Simulation summary

DFT-LDA run on PbCdBr2I2 [C2/m, no. 12], free-standing 2D crystal, 3L finished: electron affinity = 4.27 eV